natrotantite (Ta4Na2O11) was studied in DFT (r2SCAN), where its Vzz(Na) equals 0.41 ×10²¹ V/m², its sodium electric field gradient (EFG) asymmetry parameter equals 0.00, its modulus of the sodium nuclear quadrupole coupling e²Qq/h equals 1.04 MHz and its position of the highest-frequency peak in the sodium NQR spectrum equals 0.519 MHz. monoclinic RhLaC2 (No. 9) was studied in DFT (r2SCAN), where its volume-normalised absorption cross-section of a small spherical particle in water over 400–700 nm equals 11 μm²/μm³ and its volume-normalised absorption cross-section of a small spherical particle in water over 700–1350 nm equals 2.3 μm²/μm³. Within DFT (r2SCAN), tetragonal Cu2YLaAs4 (No. 99) is found to have an imaginary part of the interband dielectric function at 0.5 eV of 32, an imaginary part of the interband dielectric function at 0.75 eV of 16, an imaginary part of the interband dielectric function at 1 eV of 11, an imaginary part of the interband dielectric function at 1.25 eV of 11, an imaginary part of the interband dielectric function at 1.5 eV of 9.4 and an imaginary part of the interband dielectric function at 2 eV of 11. rhombohedral ZrScS2 (No. 160) was studied in DFT (r2SCAN), where its modulus of rigidity (G) equals 63.3 GPa, its Young's modulus equals 162 GPa, its ν equals 0.28, its crystallographic density Dx equals 4.67 g/cm3, its modulus of hydrostatic compression equals 123 GPa and its universal anisotropy equals 0.82. Within DFT (r2SCAN), tetragonal Ga4RuY2Ge2 (No. 139) is found to have a minimum Ru–Ga interatomic distance of 2.50 Å, a minimum Ga–Ge interatomic distance of 2.89 Å and a minimum Y–Ge interatomic distance of 2.96 Å. Within DFT (r2SCAN), tetragonal PtPd4MnP (No. 123) is found to have a minimum Pd–P interatomic distance of 2.41 Å and a minimum Mn–Pt interatomic distance of 2.76 Å. Within DFT (r2SCAN), cubic RuMnZr2 (No. 225) is found to have a Zr 4d contribution to N(EF) in states per eV per Zr atom of 0.78, a Mn 3d contribution to N(EF) in states per eV per Mn atom of 1.23 and a Ru 4d contribution to N(EF) in states per eV per Ru atom of 0.41. Within DFT (r2SCAN), tetragonal ZnPt2Ni (No. 139) is found to have a magnetisation μ0M of 0.29 T and a spin polarisation at the Fermi level of -57 %.